DFT results

Task: estimate the HSE06 result for Hf2AuAs4 (P-4m2) (on the lattice of Hf2CuAs4).
Answer: electronic DOS in a window of about ±0.2 eV centered on the Fermi energy 0.148 states/eV per atom

Task: estimate the PET-OMAD-S (machine-learned potential) result for GaAl3AsSb3 (P3m1).
Answer: atomic volume 28 Å^3/atom

Task: estimate the HSE06+D3(BJ) result for NbSnPtSe6 (R3) (under an applied pressure of 1 GPa).
Answer: calculated band gap 0.0 eV

Q: What does r²SCAN+D3(BJ) give for C6H16ClN (P31c) (under an applied pressure of 2 GPa)?
A: The lowest zone-centre optic mode frequency (negative when imaginary) is 42.55 1/cm.

Task: estimate the PBEsol result for MgHg2Cd2Te5 (R3m) (at the lattice parameters of MgHg2Zn2Te5) (remark: doubtful: the gap is so narrow that the bands may be inverted).
Answer: hole effective mass m_h* harmonically averaged over directions 0.087 m_e

Task: estimate the MACE-MPA-0 (machine-learned potential) result for GaAs (P63/mmc).
Answer: c44 27.61 GPa, Poisson's ratio (Voigt–Reuss–Hill average) 0.347, isotropic aggregate V_P 4.087 km s⁻¹, S-wave velocity of the polycrystalline material 1.977 km s⁻¹ and Θ_D (elastic) 245.7 K
Measurements on GaAs (F-43m) find a Poisson's ratio of 0.24, a longitudinal speed of sound of 5.24 km/s and a transverse speed of sound of 3.35 km/s (300 K). Measurements on GaAs (zincblende, F-43m) find a Debye temperature of 355 K.

Q: What does MACE-MPA-0 (machine-learned potential) give for Zr4GeC2Se (P-6m2)?
A: The formation energy from the elements is -1.0 eV atom⁻¹.

Q: What does PBEsol give for La3Pd4Ga4 (Immm)?
A: The formation energy from the elements is -0.8 eV atom⁻¹.